With r2SCAN meta-GGA, we obtain for the (110) surface of TiNbWAl (F-43m) (4.5 Å film) a workfunction of 4.16 eV.

Calculations on a (101)-oriented film of La-Sc-Zn compound LaSc₅Zn₄ (≈10-Å-thick layer with the outermost Sc substituted by Hf, indices in the ordered crystal's lattice basis) with HISS yield a workfunction of 3.72 eV.

With DFT-LDA, we obtain for TiTa2NbC4 (P4mm) a density of states N(E) averaged over approximately EF ± 0.4 eV of 0.319 states/eV per atom.

With DD-r²SCANH, we obtain for a Ge-for-Ga substitution (Ge_{Ga}) in BaFGaO₄Sr₂ (I4/mcm) (substituted fraction x = 1/4) a computed width of the largest electronic gap close to EF of 4.271 eV, a computed HOMO-LUMO gap of 2.316 eV, a total spin moment ms of the cell of 1 μB and a largest local magnetic moment (spin contribution) of 0.155 μB.

With r2SCAN meta-GGA, we obtain for a 2D form of AsClSe (C2/m) (number of layers: 1) a harmonic average of the effective mass of holes over crystal directions of 0.769 m0.

Calculations on In3GaP2As2 (R3m) with r2SCAN meta-GGA yield a cell parameter a of 4.168 Å and a c lattice constant of 81.95 Å.

With MS-B86bl, we obtain for the Hf-Zr-Ti-Sn compound HfZr₂Ti₃Sn₃ (Amm2) a density of states N(E) averaged over approximately EF ± 0.4 eV of 0.714 states/eV per atom and a ΔH_mix relative to ZrTiSn (P6̄2m) and HfTiSn (P6̄2m) of 0.663 meV per atom.

With r2SCAN meta-GGA, we obtain for Al substituting for Zn in Ti4AuZnC2 (P-6m2) (1 in 4) a density of states N(E) averaged over approximately EF ± 0.4 eV of 0.614 states/eV per atom.

With r²SCAN+rVV10, we obtain for the (110) surface of Ca-Ir-Sn compound CaIr₂Sn₂ (P4/nmm) (6.5 Å thick layer) (remark: doubtful: it includes the strain energy of another functional's geometry) a surface energy of 1.35 J/m2.

With HSE06 hybrid DFT, we obtain for the (101̄0) surface of PbAl₂ZrO₆ (lead aluminum zirconium oxide) (P3̄m1) (6.0 Å thick layer) an average nearest-neighbor distance ⟨dNN⟩ of 1.881 Å, a geometric slab thickness excluding atomic radii of 5.131 Å and a minimum interatomic distance of 1.684 Å.

With DFT-LDA, we obtain for a neutral W-on-Br antisite (site 1 of 2) in WCl2Br2 (Immm) (30-atom cell) a total spin moment ms of the cell of 1.047 μB and a largest local magnetic moment (spin contribution) of 0.488 μB.

Calculations on a neutral interstitial C atom (Cᵢ) in PdTe₂ (palladium telluride) (Pnma) (supercell of 24 atoms) with optB86b-vdW yield a density of states N(E) averaged over approximately EF ± 0.4 eV of 0.445 states/eV per atom.